Calculated properties

PbSi$_2$O$_5$ (Pmn2$_1$, #31); r2SCAN+rVV10; density 4.99 g/cm³; energy above competing phases 46 meV/atom; cohesive energy 5.98 eV/atom